gaseous RhClBr2⁻, quartet, anion of: dibromochlororhodium; ωB97X-D3(BJ) (remark: a ground state's spin is unsure); zero-point energy E_ZP 0.059 eV
a-HfO2 with an OH site density of 6.7 sites/nm², reaction O-H* + Hf(NMe2)4 → O-Hf(NMe2)3* + HNMe2 (Hf(NMe2)4 = tetrakis(dimethylamido)hafnium) at a full inhibitor layer of 1,3-dimethylimidazol-2-ylidene (bound by IMe + H* → C5H9N2*; 0.8 per nm²), 1.19 nm² cell; optB88-vdW//r2SCAN+rVV10 (remark: not checked against measurements; one patch of a glass that a learned potential made); apparent barrier (transition state vs. separated reactants) -1.99 eV; shift of the transition-state energy by the inhibitor, inhibited less uninhibited surface, each at its best site 0.03 eV; reaction energy to the adsorbed products, relative to the separated reactants -3.35 eV; reaction energy from the separated reactants to the separated products -2.22 eV
stepped Cu(100) with a close-packed step and a single Cu adatom; DFT (PBEsol) (remark: the same calculation in r2SCAN+rVV10 missed its lab check on metal adatoms); atomic adsorption energy at the ascending step edge, relative to the free atom (negative if bound) -3.801 eV
amorphous InGaZnO4 generated with a cooling rate of 3 K/ps, O atom (neighbours Zn at 1.98 Å (which has 4 O), In at 2.08 Å (5 O), In at 2.13 Å (5 O), In at 2.54 Å (4 O); 3.09 Å from the defect) at an O vacancy (charge 0; the missing O was bonded to 3 In; nearest metals In at 1.9 Å, In at 2.0 Å, In at 2.1 Å, Zn at 2.9 Å and Ga at 3.4 Å); HSE06 ΔSCF on r2SCAN geometries (remark: not checked against measurements; a learned potential made the glass); E_B(O 1s) − ⟨E_B(O 1s, defect-free film)⟩ -0.45 eV
cleavage of iodine from surface-bound Al(C2H5)I2, with Al(C2H5)I and I both staying adsorbed, on Al3Ti(110) terminated by aluminum; harmonic transition-state theory on optB88-vdW//rev-vdW-DF2 (remark: the same calculation in rev-vdW-DF2 missed its lab check on barriers); log10(k_1/s⁻¹), forward step, T = 200 °C 11.8; log10(k_1/s⁻¹), forward step, T = 300 °C 11.9; log10(k_1/s⁻¹), forward step, T = 400 °C 11.9; log10 of the reverse rate constant in s⁻¹ at 300 °C, per site at unit coverages 11.9; log10 of the reaction probability per gas-surface collision at 300 °C 0.0
aluminum nitride, substitutional Si impurity at the N site (SiN); r2SCAN meta-GGA (remark: the spin is unsure); on-site magnetic moment of Si in the +1 charge state, integrated over the PAW sphere 0.46 μ_B
ruthenium aluminide (Pm-3m), under a constant hydrostatic tension of 2 GPa, in shear on (110) along [001], other stresses relaxed, stress and strain counted from the hydrostatic state; RPBE (remark: past the first instability in r2SCAN); τ_true(γ = 21%) 15.5 GPa; τ_true(γ = 24.5%) 15.3 GPa; τ_true(γ = 28%) 14.8 GPa
amorphous Si3N4 with 4.3 NH2 and 4.3 NH per nm², reaction C3H4F3S* → C3H3F3 + S* + H* at a full inhibitor layer of CF3C2H4SH (bound by CF3C2H4SH + NH2* → C3H4SF3* + NH3; 3.4 per nm²), 1.16 nm² cell; HSE06-D3(BJ)//r2SCAN+rVV10 (remark: r2SCAN+rVV10 missed its lab check on layers' densities and losses; its edge-sharing tetrahedra may be unusually reactive; one patch of a glass that a learned potential made; the slab has a lower form); activation energy E_a 2.13 eV; ΔE_rxn (adsorbed products) 1.20 eV; reaction energy to the separated products 1.61 eV; energy cost of desorbing the volatile by-product 0.42 eV
Ta at the (11-21)[1-100] symmetric tilt boundary in hexagonal close-packed Ru, substituting for Ru, 4.77 solute atoms per nm²; r2SCAN + Landauer transport (remark: this method missed its lab check on pure metals' clean boundaries; may not be converged); Δγ_GB (specific resistance change from the clean GB) 0.215 fΩ m²; RA 0.611 fΩ m²; average electron reflection coefficient 49.0 %; Landauer conductance divided by cross-sectional area 0.8019 ×10¹⁵ S/m²
otherwise H-terminated 4H-SiC(000-1), reaction H(g) + SiH2Cl* → SiH2* + HCl(g) (abstraction by a radical) at a surface C atom, a neighbouring C bears H, 0.98 nm² cell; HSE06-D3(BJ)//r2SCAN+rVV10 with a CCSD(T) cluster correction (remark: r2SCAN+rVV10 missed its lab check on barriers); energy barrier relative to the adsorbed reactants 0.84 eV; ΔE‡ relative to separated reactants 0.81 eV; reverse activation energy relative to the adsorbed products 0.70 eV; effective activation barrier E_eff (maximum height of any state above any preceding state, desorption included) 0.84 eV
gaseous Ti(NH2)(NMe2)⁻, doublet, anion of: amido(dimethylamido)titanium; ωB97X-D3(BJ); Ti Hirshfeld charge -0.25 e; Hirshfeld group charge q(NH2) of the amido ligand -0.34 e; partial charge of the N(CH₃)₂ ligand by Hirshfeld partitioning -0.41 e; Hirshfeld spin population on the Ti atom 1.06; Hirshfeld spin density on the amido ligand -0.02; Hirshfeld spin pop. on NMe2 -0.03
AlH(CH3)2I adsorbed on the Al/Sc-terminated Al3Sc(111) surface; optB88-vdW//rev-vdW-DF2 (remark: the same calculation in rev-vdW-DF2 missed its lab check; some starts fell apart, so it may be short-lived); formation energy referenced to solid Al and gas-phase CH4, HI and H2 -1.75 eV